{"compound": "monoclinic ZrO2", "space_group": "P21/c", "system": "Si on Zr's site next to interstitial O, charge 0", "method": "r2SCAN", "avg. Bader charge (2 Zr sites, 3.8 Å from defect center) [e]": 2.67}